First-principles data

added molybdenum atom in amorphous SiOₓ at x = 1.75, q = +1 e, Fermi level in mid-gap, arithmetic mean over the global-minimum sites of the cells / HSE06 on r2SCAN geometries (remark: not checked against measurements; the glass is a bond-switching model) / solution energy (against a free Mo atom): -0.66 eV
added Pd atom in a-HfO2, q = +2 e, Fermi level in mid-gap, arithmetic mean over the global-minimum sites of the cells / r²SCAN (remark: not checked against measurements; a learned potential made the glass; the glass settled further in some cells) / solution energy (against bulk Pd): 2.58 eV / solution energy (against a free Pd atom): -1.51 eV
hexagonal TiB2 (P6/mmm), lanthanum atom occupying a titanium lattice site (LaTi), Δμ_i ≤ 0 and vacancy E_f ≥ 0 as the only bounds on the rich limits, no limits from other compounds / r²SCAN (remark: not checked against measurements; may not be converged with the cell's size) / solution energy (Ti-rich, La from bulk La): 7.57 eV / solution energy (B-rich, La from bulk La): 4.21 eV
NbSi2 (P6222), interstitial Re / RPBE on r2SCAN geometries (remark: not checked against measurements) / solution energy (against bulk Re): 3.76 eV
Ga2O3 with an amorphous structure, one triplet O2 molecule, lowest-energy site in one cell, centered 0.79 Å from the nearest atom of the pristine glass, shortest O–O contact 2.45 Å / rev-vdW-DF2 on r2SCAN+rVV10 geometries (remark: not checked against measurements; a learned potential made the glass; bonds of the glass change; the search can miss sites where the gas takes an electron or reacts) / solution energy (from the free gas, negative if bound): 0.87 eV
TiSi (Pnma), interstitial Al / RPBE on r2SCAN geometries (remark: not checked against measurements; it pushes an atom of Si off its site) / solution energy (against bulk Al): 3.97 eV
cubic Ni3Si (Pm-3m), scandium atom occupying a silicon lattice site (ScSi), Δμ_i ≤ 0 and vacancy E_f ≥ 0 as the only bounds on the rich limits, no limits from other compounds / r²SCAN (remark: not checked against measurements) / solution energy (Ni-rich, Sc from bulk Sc): -1.07 eV / solution energy (Si-rich, Sc from bulk Sc): 0.67 eV
cubic IrAl (Pm-3m), hafnium atom occupying an aluminum lattice site (HfAl) / r²SCAN (remark: not checked against measurements; the ideal crystal is unstable in this method) / solution energy (against bulk Hf and bulk Al): 0.75 eV
Zr2Al2O7 with an amorphous structure, one Kr atom, site of lowest insertion energy in one supercell, nearest atom of the unperturbed glass 1.76 Å from its center, tightest contact Kr–O 2.67 Å / r2SCAN on r2SCAN+rVV10 geometries (remark: not checked against measurements; a learned potential made the glass; bonds of the glass change) / solution energy (from the free gas, negative if bound): 4.19 eV
hexagonal V2AlC (P63/mmc), iron atom occupying a carbon lattice site (Fe_C) / optB86b-vdW on r2SCAN geometries (remark: not checked against measurements) / solution energy (against bulk Fe and diamond): 4.45 eV
tetragonal Ta4N5 (I4/m), germanium in an interstitial position (Ge_i) / RPBE on r2SCAN geometries (remark: not checked against measurements) / solution energy (against bulk Ge): 4.96 eV
one Ag interstitial in FSG (SiOF) with 7% F, q = -1 e, Fermi level in mid-gap, arithmetic mean over the global-minimum sites of the cells / DD-PBE0 on r2SCAN geometries (remark: not checked against measurements; the glass is a bond-switching model) / solution energy (against a free Ag atom): 3.44 eV
an extra La atom in borosilicate glass with four B to 15 Si, charge +1, Fermi level at mid-gap, mean over cells' lowest sites / r²SCAN (remark: not checked against measurements; the glass is a bond-switching model) / solution energy (against bulk La): -1.40 eV / solution energy (against a free La atom): -5.33 eV
an extra Ir atom in amorphous TiSi2O6, charge +2, Fermi level at mid-gap, mean over cells' lowest sites / PBEsol on r2SCAN geometries (remark: not checked against measurements; a learned potential made the glass; the glass settled further in some cells) / solution energy (against bulk Ir): 3.92 eV / solution energy (against a free Ir atom): -4.46 eV
extra Sc atom in porous organosilicate glass (SiCOH) with two methyl groups to three Si, q = 0, average of the lowest-energy sites of the cells / HSE06 on r2SCAN geometries (remark: not checked against measurements; the glass is a bond-switching model) / solution energy (against a free Sc atom): -2.44 eV
orthorhombic TiSi2 (Cmcm), rhenium atom occupying a silicon lattice site (ReSi), most stable of the symmetry-inequivalent sites / RPBE on r2SCAN geometries (remark: not checked against measurements) / solution energy (against bulk Re and bulk Si): 1.18 eV